Formula & Functional & Remark & Result \\
\hline
amorphous silicon-boron-carbon-hydrogen (41 at.% Si, 23 at.% B, 25 at.% C and 11 at.% H, 2.275 g/cc) & r²SCAN+rVV10 & a learned potential made the glass & mean Born effective charge (BEC) on boron atoms 0.41 e; mean Born effective charge (BEC) on carbon atoms -2.73 e; mean Born effective charge (BEC) on hydrogen atoms -0.53 e; mean Born effective charge (BEC) on silicon atoms 1.61 e \\
a-S₀.₅₆Sb₀.₄₄ & r²SCAN+rVV10 & a learned potential made the glass & mean Born effective charge (BEC) on sulfur atoms -2.22 e; mean Born effective charge (BEC) on antimony atoms 2.82 e \\
a-Ti₀.₅₅Bi₀.₄₅O₁.₇₈ & r²SCAN+rVV10 & a learned potential made the glass & mean Born effective charge (BEC) on bismuth atoms 4.46 e; mean Born effective charge (BEC) on oxygen atoms -2.68 e; mean Born effective charge (BEC) on titanium atoms 5.02 e \\
amorphous hafnium aluminum oxynitride (Hf₀.₇Al₀.₃O₁.₀₈₄N₀.₅₁) & r²SCAN+rVV10 & a learned potential made the glass & mean Born effective charge (BEC) on aluminum atoms 2.97 e; mean Born effective charge (BEC) on hafnium atoms 4.77 e; mean Born effective charge (BEC) on nitrogen atoms -3.04 e; mean Born effective charge (BEC) on oxygen atoms -2.46 e \\
a-Ti₀.₆₂Ge₀.₂₇Zr₀.₁₁Ox & r²SCAN+rVV10 & a learned potential made the glass & mean Born effective charge (BEC) on germanium atoms 4.17 e; mean Born effective charge (BEC) on oxygen atoms -2.42 e; mean Born effective charge (BEC) on titanium atoms 5.04 e; mean Born effective charge (BEC) on zirconium atoms 5.42 e \\
a-Zr₀.₅Ti₀.₃₆Bi₀.₁₄O₁.₉₃ & r²SCAN+rVV10 & a learned potential made the glass & mean Born effective charge (BEC) on bismuth atoms 4.56 e; mean Born effective charge (BEC) on oxygen atoms -2.65 e; mean Born effective charge (BEC) on titanium atoms 4.98 e; mean Born effective charge (BEC) on zirconium atoms 5.32 e \\
a-Nb₀.₅₃Ta₀.₄₇Ox & r²SCAN+rVV10 & a learned potential made the glass; the cells have voids & mean Born effective charge (BEC) on niobium atoms 6.20 e; mean Born effective charge (BEC) on oxygen atoms -2.48 e; mean Born effective charge (BEC) on tantalum atoms 6.22 e \\
amorphous silicon lanthanum oxynitride (Si₀.₆₇La₀.₃₃O₀.₉₃₇N₀.₅₉₉) & r²SCAN+rVV10 & a learned potential made the glass & mean Born effective charge (BEC) on lanthanum atoms 4.05 e; mean Born effective charge (BEC) on nitrogen atoms -2.43 e; mean Born effective charge (BEC) on oxygen atoms -2.13 e; mean Born effective charge (BEC) on silicon atoms 3.14 e \\
amorphous silicon calcium aluminum oxynitride (Si₀.₅₈Ca₀.₃₇Al₀.₀₅O₀.₇₃₇N₀.₅₇₉) & r²SCAN+rVV10 & a learned potential made the glass & mean Born effective charge (BEC) on aluminum atoms 2.55 e; mean Born effective charge (BEC) on calcium atoms 2.40 e; mean Born effective charge (BEC) on nitrogen atoms -2.27 e; mean Born effective charge (BEC) on oxygen atoms -1.96 e; mean Born effective charge (BEC) on silicon atoms 3.00 e \\
a-Se₀.₄Ge₀.₂₉Te₀.₁₇Ga₀.₁₄ & r²SCAN+rVV10 & a learned potential made the glass & mean Born effective charge (BEC) on gallium atoms 2.49 e; mean Born effective charge (BEC) on germanium atoms 2.23 e; mean Born effective charge (BEC) on selenium atoms -1.92 e; mean Born effective charge (BEC) on tellurium atoms -1.35 e \\
a-Se₀.₉₁Si₀.₀₉ & r²SCAN+rVV10 & a learned potential made the glass & mean Born effective charge (BEC) on selenium atoms -0.23 e; mean Born effective charge (BEC) on silicon atoms 2.33 e \\
a-La₀.₅₄Ti₀.₄₆O₁.₇₃ & r²SCAN+rVV10 & a learned potential made the glass & mean Born effective charge (BEC) on lanthanum atoms 4.27 e; mean Born effective charge (BEC) on oxygen atoms -2.52 e; mean Born effective charge (BEC) on titanium atoms 4.45 e \\
amorphous hafnium zirconium oxide (Zr/(Hf+Zr) = 0.42) & r²SCAN+rVV10 & a learned potential made the glass & mean Born effective charge (BEC) on hafnium atoms 5.01 e; mean Born effective charge (BEC) on oxygen atoms -2.52 e; mean Born effective charge (BEC) on zirconium atoms 5.10 e \\
amorphous Si95Zr5 oxide & r²SCAN+rVV10 & a learned potential made the glass & mean Born effective charge (BEC) on oxygen atoms -1.64 e; mean Born effective charge (BEC) on silicon atoms 3.24 e; mean Born effective charge (BEC) on zirconium atoms 4.16 e \\
amorphous Si58Al33Ti9 oxide & r²SCAN+rVV10 & a learned potential made the glass & mean Born effective charge (BEC) on aluminum atoms 2.73 e; mean Born effective charge (BEC) on oxygen atoms -1.71 e; mean Born effective charge (BEC) on silicon atoms 3.28 e; mean Born effective charge (BEC) on titanium atoms 3.71 e \\
amorphous silicon calcium oxynitride (Si₀.₇₉Ca₀.₂₁O₀.₉₇₁N₀.₅₄₆) & r²SCAN+rVV10 & a learned potential made the glass & mean Born effective charge (BEC) on calcium atoms 2.42 e; mean Born effective charge (BEC) on nitrogen atoms -2.17 e; mean Born effective charge (BEC) on oxygen atoms -1.84 e; mean Born effective charge (BEC) on silicon atoms 3.14 e \\
amorphous Hf74Si18Mg8 oxide & r²SCAN+rVV10 & a learned potential made the glass & mean Born effective charge (BEC) on hafnium atoms 4.84 e; mean Born effective charge (BEC) on magnesium atoms 2.21 e; mean Born effective charge (BEC) on oxygen atoms -2.29 e; mean Born effective charge (BEC) on silicon atoms 3.46 e \\
amorphous Ta55Al45 oxide & r²SCAN+rVV10 & a learned potential made the glass & mean Born effective charge (BEC) on aluminum atoms 3.17 e; mean Born effective charge (BEC) on oxygen atoms -2.19 e; mean Born effective charge (BEC) on tantalum atoms 5.58 e \\
a-Te₀.₆₂Se₀.₂₂Si₀.₀₉Ge₀.₀₇ & r²SCAN+rVV10 & a learned potential made the glass & mean Born effective charge (BEC) on germanium atoms 2.35 e; mean Born effective charge (BEC) on selenium atoms -1.54 e; mean Born effective charge (BEC) on silicon atoms 2.48 e; mean Born effective charge (BEC) on tellurium atoms -0.09 e \\
amorphous yttrium scandium zirconium hafnium oxynitride (Y₀.₆₃Sc₀.₂₁Zr₀.₀₉Hf₀.₀₇O₁.₀₅₃N₀.₃₅₁) & r²SCAN+rVV10 & a learned potential made the glass & mean Born effective charge (BEC) on hafnium atoms 4.43 e; mean Born effective charge (BEC) on nitrogen atoms -3.09 e; mean Born effective charge (BEC) on oxygen atoms -2.55 e; mean Born effective charge (BEC) on scandium atoms 3.47 e; mean Born effective charge (BEC) on yttrium atoms 3.69 e; mean Born effective charge (BEC) on zirconium atoms 4.53 e \\
amorphous Si86Zr14 oxynitride with 66% N & r²SCAN+rVV10 & a learned potential made the glass & mean Born effective charge (BEC) on nitrogen atoms -2.46 e; mean Born effective charge (BEC) on oxygen atoms -2.07 e; mean Born effective charge (BEC) on silicon atoms 3.34 e; mean Born effective charge (BEC) on zirconium atoms 4.51 e \\
a-Se₀.₃₇Ge₀.₃₃S₀.₃ & r²SCAN+rVV10 & a learned potential made the glass & mean Born effective charge (BEC) on germanium atoms 2.43 e; mean Born effective charge (BEC) on sulfur atoms -1.38 e; mean Born effective charge (BEC) on selenium atoms -1.03 e \\
a-Ti₀.₆₂Nb₀.₂₄La₀.₁₄O₂.₀₅ & r²SCAN+rVV10 & a learned potential made the glass & mean Born effective charge (BEC) on lanthanum atoms 4.59 e; mean Born effective charge (BEC) on niobium atoms 6.15 e; mean Born effective charge (BEC) on oxygen atoms -2.61 e; mean Born effective charge (BEC) on titanium atoms 5.18 e \\
a-Te₀.₇₇Ge₀.₂₃ & r²SCAN+rVV10 & a learned potential made the glass & mean Born effective charge (BEC) on germanium atoms 2.02 e; mean Born effective charge (BEC) on tellurium atoms -0.60 e \\
a-Ta₀.₅₉Y₀.₃₅Ti₀.₀₆O₂.₁₂ & r²SCAN+rVV10 & a learned potential made the glass & mean Born effective charge (BEC) on oxygen atoms -2.42 e; mean Born effective charge (BEC) on tantalum atoms 5.78 e; mean Born effective charge (BEC) on titanium atoms 4.57 e; mean Born effective charge (BEC) on yttrium atoms 4.10 e \\
a-Ta₀.₇₄Hf₀.₂₆O₂.₃₇ & r²SCAN+rVV10 & a learned potential made the glass & mean Born effective charge (BEC) on hafnium atoms 5.32 e; mean Born effective charge (BEC) on oxygen atoms -2.49 e; mean Born effective charge (BEC) on tantalum atoms 6.05 e \\
a-As-Se-Te (40 at.% Se and 20 at.% Te, balance As) & r²SCAN+rVV10 & a learned potential made the glass & mean Born effective charge (BEC) on arsenic atoms 1.49 e; mean Born effective charge (BEC) on selenium atoms -1.25 e; mean Born effective charge (BEC) on tellurium atoms -0.47 e \\
a-SnInOx (Sn:In = 60:40) & r²SCAN+rVV10 & a learned potential made the glass & mean Born effective charge (BEC) on indium atoms 3.37 e; mean Born effective charge (BEC) on oxygen atoms -2.10 e; mean Born effective charge (BEC) on tin atoms 4.04 e \\
amorphous silicon zirconium oxynitride (Si₀.₉₁Zr₀.₀₉O₀.₈N₀.₈) & r²SCAN+rVV10 & a learned potential made the glass & mean Born effective charge (BEC) on nitrogen atoms -2.28 e; mean Born effective charge (BEC) on oxygen atoms -1.92 e; mean Born effective charge (BEC) on silicon atoms 3.26 e; mean Born effective charge (BEC) on zirconium atoms 4.39 e \\
a-La₀.₆₄Ti₀.₃₆O₁.₆₈ & r²SCAN+rVV10 & a learned potential made the glass & mean Born effective charge (BEC) on lanthanum atoms 4.23 e; mean Born effective charge (BEC) on oxygen atoms -2.54 e; mean Born effective charge (BEC) on titanium atoms 4.31 e \\
amorphous Hf59Al41 oxynitride with 42% N & r²SCAN+rVV10 & a learned potential made the glass & mean Born effective charge (BEC) on aluminum atoms 2.84 e; mean Born effective charge (BEC) on hafnium atoms 4.67 e; mean Born effective charge (BEC) on nitrogen atoms -2.94 e; mean Born effective charge (BEC) on oxygen atoms -2.43 e \\
amorphous Hf52Sr39Y9 oxynitride with 7% N & r²SCAN+rVV10 & a learned potential made the glass & mean Born effective charge (BEC) on hafnium atoms 4.46 e; mean Born effective charge (BEC) on nitrogen atoms -2.84 e; mean Born effective charge (BEC) on oxygen atoms -2.38 e; mean Born effective charge (BEC) on strontium atoms 2.54 e; mean Born effective charge (BEC) on yttrium atoms 3.65 e \\